DFT results

Within r2SCAN, intermetallic Li₄MgHg (P3̄m1, #164) is found to have a mass per unit volume of 3.85 g/cm3, an energy above the convex hull of competing phases of 11 meV per atom, an energy of cohesion of 1.61 eV atom⁻¹ and a DOS at the Fermi level of 0.43 per eV per atom.
hexagonal antiperovskite Ba₃BiN was studied in r2SCANh, where its mean atomic volume equals 34.3 Å3/atom.
Within r2SCAN, a (102) slab of intermetallic UPtZn (Pnma, #62) is found to have a surface energy of 1.37 J/m^2.
Within r2SCAN, a (112) slab of intermetallic BaPtIn₂ (Cmcm, #63) is found to have a surface energy of 0.66 J/m^2.
half-Heusler TiPtGe (F-43m) was studied in r2SCAN+rVV10, where its incompressibility equals 172 GPa.
Within r2SCAN+rVV10, intermetallic Ta₃W₂ (I4/mmm, #139) is found to have a total magnetic moment per atom of 0.00 μB per atom.
indium sulfide (In₂S₅) (C2/m, #12) was studied in r2SCAN+rVV10, where its mass per unit volume equals 4.01 g/cm3, its energy above the convex hull of competing phases equals 196 meV per atom and its energy of cohesion equals 3.31 eV atom⁻¹.
Within r2SCAN, intermetallic Sc₅Al (Cmmm, #65) is found to have an elastic shear modulus of 41 GPa and a Young's modulus of 101 GPa.
Ag₈Mg₃PdGa₄F₂₈ (P1, #1) was studied in r2SCAN, where its heat of formation equals -2.38 eV atom⁻¹.
Within r2SCAN+rVV10, a (100) slab of BaC₂O₂N₄·3H₂O (P2₁/c, #14) is found to have a surface energy of 0.29 J/m^2.
Within r2SCAN, magnesium indium sulfide (Mg₃In₂S₆) (C2, #5) is found to have a heat of formation of -1.22 eV atom⁻¹.
Within r2SCAN+D4, a (021) slab of tantalum selenide (TaSe₅) (Cmcm, #63) is found to have a surface energy of 0.12 J/m^2.